DFT results

Crystal  Symmetry  System  Method  Remark  Lowest optical phonon at the zone centre (negative if imaginary) [cm⁻¹]
Na2ScSbS4  P2/m  -  PET-OMat-S (machine-learned potential)  -  76.66
trigonal InGaAs$_2$  P3m1, no. 156  -  r²SCAN  -  46.03
tetragonal TiFe$_2$Al  P4/mmm, no. 123  -  LDA  -  199.9
AuZn2Ga  P4/mmm  -  PET-OMAD-S (machine-learned potential)  -  66.70
rhombohedral Ca$_4$PdSe$_6$  R$\bar{3}$c, no. 167  -  PBEsol  -  23.98
rhombohedral C$_3$H$_{12}$GaN  R3m, no. 160  2 GPa  rVV10  -  -163.3
rhombohedral MgCd$_4$S$_3$Se$_2$  R3m, no. 160  -  PBEsol  -  26.13
orthorhombic NbW$_2$Ge$_2$Si$_4$  Fmm2, no. 42  -  PET-OMat-S (machine-learned potential)  -  108.0
monoclinic C$_{10}$H$_4$Br$_2$N$_4$S$_4$  P2$_1$/c, no. 14  1 GPa  HSE06+D3(BJ)  -  34.13
trigonal LiNa$_2$F$_6$  P321, no. 150  -  SevenNet-l3i5 (machine-learned potential)  doubtful: it relaxed to a cell whose proportions differ from the given one's by over 8%  -217.3
GaAlTe2  P-6m2  -  rev-vdW-DF2  -  15.46
C5H8BrIN2OTe  P-1  -  SevenNet-l3i5+D3(BJ) (machine-learned potential)  -  35.27